r2SCAN+D4 predicts that ZrO(SO4) [Cmcm] has a mass density of 2.95 g/cm^3. r²SCAN predicts that Mo3B4 [Immm] has a mass density of 8.18 g/cm^3, an energy relative to competing phases of 61 meV per atom, a cohesive energy (E_coh) of 6.38 eV atom⁻¹ and a N(EF) of 0.42 per eV per atom. r²SCAN predicts that S4SbTi2Tl [R-3m, no. 166] has a mass density of 5.23 g/cm^3, a cohesive energy (E_coh) of 4.33 eV atom⁻¹ and a N(EF) of 0.712 per eV per atom. r²SCAN gives AlSnY [Cmcm, no. 63] a mass density of 5.50 g/cm^3, an energy relative to competing phases of 53 meV per atom, a cohesive energy (E_coh) of 4.22 eV atom⁻¹ and a N(EF) of 0.33 per eV per atom. r²SCAN gives AlBe3Co2Pd2 [P4/mmm, no. 123] a mass density of 7.59 g/cm^3, an energy relative to competing phases of 1 meV per atom, a cohesive energy (E_coh) of 4.57 eV atom⁻¹ and a N(EF) of 0.15 per eV per atom. r²SCAN predicts that Y2HgH2 [I4/mmm] has a mass density of 7.44 g/cm^3, an energy relative to competing phases of -34 meV per atom, a cohesive energy (E_coh) of 3.42 eV atom⁻¹ and a N(EF) of 0.29 per eV per atom. r²SCAN gives AcPd [Cmcm, no. 63] a mass density of 9.77 g/cm^3, an energy relative to competing phases of -45 meV per atom, a cohesive energy (E_coh) of 4.65 eV atom⁻¹ and a N(EF) of 0.63 per eV per atom. r2SCAN+U gives AlCo5Li2O8 [Immm, no. 71] a mass density of 5.25 g/cm^3 and an energy relative to competing phases of 50 meV per atom. r²SCAN gives NbO6SrV [Cm, no. 8] a mass density of 4.37 g/cm^3, an energy relative to competing phases of 49 meV per atom and a cohesive energy (E_coh) of 6.26 eV atom⁻¹. r²SCAN gives AuBe2W2 [P4/mbm, no. 127] a mass density of 15.39 g/cm^3, an energy relative to competing phases of 312 meV per atom, a cohesive energy (E_coh) of 5.27 eV atom⁻¹ and a N(EF) of 0.43 per eV per atom. r2SCAN+rVV10 predicts that AgFeSe2 [Pmc21] has a mass density of 5.66 g/cm^3 and a cohesive energy (E_coh) of 3.65 eV atom⁻¹. GGA-PBEsol gives AlH6Na2Rb [R3, no. 146] a mass density of 2.15 g/cm^3. r2SCAN+rVV10 predicts that BO2Rb [R-3c, no. 167] has a mass density of 3.41 g/cm^3, an energy relative to competing phases of -43 meV per atom and a cohesive energy (E_coh) of 5.68 eV atom⁻¹. r²SCAN predicts that B4CuTa [P6/mmm, no. 191] has a mass density of 8.79 g/cm^3, an energy relative to competing phases of 221 meV per atom, a cohesive energy (E_coh) of 6.25 eV atom⁻¹ and a N(EF) of 0.24 per eV per atom. r²SCAN predicts that Al6LiY [Fm-3m, no. 225] has a mass density of 2.98 g/cm^3, an energy relative to competing phases of 66 meV per atom, a cohesive energy (E_coh) of 3.62 eV atom⁻¹ and a N(EF) of 0.30 per eV per atom. r2SCAN+rVV10 predicts that Li3Cu2S3 [R-3m] has a mass density of 3.40 g/cm^3, an energy relative to competing phases of 26 meV per atom, a cohesive energy (E_coh) of 3.73 eV atom⁻¹ and a N(EF) of 0.37 per eV per atom. r²SCAN predicts that CoFeZr [Imma, no. 74] has a mass density of 7.89 g/cm^3, an energy relative to competing phases of 47 meV per atom, a cohesive energy (E_coh) of 5.24 eV atom⁻¹ and a N(EF) of 0.73 per eV per atom. r²SCAN predicts that B4Li3Mg [P-6m2, no. 187] has a mass density of 1.68 g/cm^3, a cohesive energy (E_coh) of 4.06 eV atom⁻¹ and a N(EF) of 0.135 per eV per atom. r²SCAN predicts that AlNbO7Y2 [Cm, no. 8] has a mass density of 4.23 g/cm^3, an energy relative to competing phases of 94 meV per atom and a cohesive energy (E_coh) of 6.92 eV atom⁻¹. GGA-PBEsol gives H3IrMg2 [Fmmm, no. 69] a mass density of 6.14 g/cm^3 and a N(EF) of 0.11 per eV per atom. r²SCAN gives BaBi4KPd4 [P4mm, no. 99] a mass density of 9.06 g/cm^3, an energy relative to competing phases of 19 meV per atom, a cohesive energy (E_coh) of 3.36 eV atom⁻¹ and a N(EF) of 0.47 per eV per atom. DFT-LDA predicts that NaZrTcH6 [F-43m] has a mass density of 4.98 g/cm^3. vdW-DF3-opt2 gives CsKO [C2/m] a mass density of 3.61 g/cm^3 and an energy relative to competing phases of 46 meV per atom. r2SCAN+rVV10 predicts that Ag2Cs3LiTe3 [P3m1, no. 156] has a mass density of 5.04 g/cm^3, an energy relative to competing phases of 18 meV per atom and a cohesive energy (E_coh) of 2.90 eV atom⁻¹.